Computed values

formula; symmetry; experiment; method; remark; result
ScBN2; Cm; -; r2SCAN+D3(BJ)+SOC; doubtful: it includes the strain energy of another functional's geometry; ΔHf -0.88 eV per atom
hcp Co; P63/mmc; -; EAM (force field); without LO-TO splitting; highest Γ-point phonon frequency 320 cm⁻¹
SiO2; P213; SiO2 (quartz, P3121): band gap = 9.0 eV (approximate); GGA-PBEsol; -; calculated band gap 5.67 eV
diamond cubic Si; Fd-3m; shear modulus = 66.6 GPa (isotropic aggregate from single-crystal data), Young's modulus = 160 GPa (300 K, nominal value), C11 = 167 GPa, C12 = 63.9 GPa (diamond, single crystal, pure), C44 = 79.6 GPa (cubic, single crystal, 298 K), Poisson's ratio = 0.22 (298 K); SevenNet-l3i5 (machine-learned potential); -; "Hill-averaged shear modulus GH 48.17 GPa; Young's modulus (Voigt–Reuss–Hill average) 123.1 GPa; single-crystal elastic constant C11 141.9 GPa; single-crystal elastic constant C12 67.78 GPa; single-crystal elastic constant C44 57.41 GPa; isotropic Poisson ratio (VRH) 0.278"